Calculated properties

Task: estimate the r2SCAN+rVV10 result for CsSc(SeO3)2 (space group P63).
Answer: net magnetic moment μ 0.00 μB/atom

Task: estimate the HSE06 hybrid DFT result for wolframite indium tantalate (space group P2/c).
Answer: computed min. direct gap 5.53 eV

Q: What does r2SCAN meta-GGA give for KPt5 (space group P6/mmm)?
A: The ρ is 15.09 g/cm³, the energy relative to competing phases is 32 meV/atom, the E_coh is 5.00 eV per atom and the density of states at the Fermi energy is 0.79 per eV per atom.

Q: What does r2SCAN+rVV10 give for CuHgAuSnTe4 (space group I-4)?
A: The volume per atom is 31.1 Å³/atom.

Q: What does r2SCAN meta-GGA give for MnVO₄ (space group C2/c)?
A: The volume per atom is 12.1 Å³/atom.

Task: estimate the r2SCAN meta-GGA result for Zr₂Co₂Al (space group Immm).
Answer: largest site-resolved magnetic moment 0.47 μ_B, saturation magnetization 0.00 T, absolute DOS spin polarization at EF 0.00 % and magnetic energy difference ΔE = E_other − EFM (lowest-energy other order) -5 meV per magnetic atom

Task: estimate the r2SCAN+U+rVV10 result for molybdenum trichloride (space group P3̄1c).
Answer: computed min. direct gap 3.81 eV and computed SOC-corrected band gap 3.75 eV

Task: estimate the r2SCAN+rVV10 result for Heusler Co₂NbAl.
Answer: B0 206 GPa

Task: estimate the r2SCAN meta-GGA result for GdScO₂ (space group R3̄m).
Answer: shear modulus G 57 GPa and modulus of elasticity in tension 147 GPa

Q: What does r2SCAN meta-GGA give for wurtzite-stannite Cu2HgGeS4 (space group Pmn21)?
A: The E_form is -0.38 eV per atom.

Task: estimate the r2SCAN meta-GGA result for HoGeSi (space group Cmcm).
Answer: volume per atom 20.4 Å³/atom

Task: estimate the r2SCAN meta-GGA result for Li₂AgAl (space group F4̄3m).
Answer: ρ 4.00 g/cm³, energy relative to competing phases -11 meV/atom, E_coh 2.63 eV per atom and density of states at the Fermi energy 0.31 per eV per atom

Q: What does DFT (PBEsol) give for Zn₁₅Sn₁₆BSb₃₂ (space group P4̄)?
A: The E_form is 0.02 eV per atom.

Q: What does r2SCAN meta-GGA give for Sm₅Ga₂Te₂ (space group Cmce) (remark: 4f levels left out)?
A: The computed band-gap energy is 0.00 eV.

Task: estimate the r2SCAN meta-GGA result for monoclinic rubidium molybdate.
Answer: ρ 3.88 g/cm³, energy relative to competing phases -152 meV/atom and E_coh 4.92 eV per atom
In the lab, it shows a density of 3.85 g/cm³.

Task: estimate the r2SCAN+D4 result for ScTe₃ (space group Cmcm).
Answer: ρ 6.31 g/cm³, energy relative to competing phases 98 meV/atom and density of states at the Fermi energy 0.23 per eV per atom

Task: estimate the r2SCAN meta-GGA result for RuNb8Mo3O32 (space group P1).
Answer: B0 138 GPa

Task: estimate the G0W0@r2SCAN (with r2SCAN's spin-orbit coupling added) result for HfTeO₅ (space group C2/c).
Answer: computed minimum direct band gap (G0W0+SOC) 4.73 eV and lowest direct bandgap relative to the fundamental bandgap (one-shot GW with spin-orbit interaction) 0.14 eV

Q: What does r2SCAN meta-GGA give for Hf₂Sn (space group P6₃/mmc)?
A: The ρ is 12.35 g/cm³, the energy relative to competing phases is 65 meV/atom, the E_coh is 5.65 eV per atom and the density of states at the Fermi energy is 0.30 per eV per atom.

Task: estimate the HSE06 hybrid DFT result for Mg₂TeO₅ (space group C2/c).
Answer: min[E_CB2(k) − E_CB1(k)] for k near the CBM (HSE06, up to 5 eV) 2.08 eV

Q: What does r2SCAN+rVV10 give for a neutral Te vacancy in Mg4CdTe5 (space group P3m1) (Te-rich)?
A: The energy of formation is 3.03 eV.

Task: estimate the G0W0@HSE06 result for HgIn₄As₄Se (space group R3m) (start: HSE06).
Answer: min. Eg^dir (G0W0, HSE06 start) 0.49 eV and minimum direct gap minus fundamental gap (G0W0 on HSE06) 0.00 eV

Q: What does RPBE give for a Sc₄Ge₃(100) slab (space group I4̄3d)?
A: The adsorption energy of atomic carbon at the GGA-RPBE level is 1.71 eV.

Q: What does DFT (PBEsol) give for Ti₇MoN₈ (space group Fm3̄m)?
A: The volume per atom is 9.3 Å³/atom.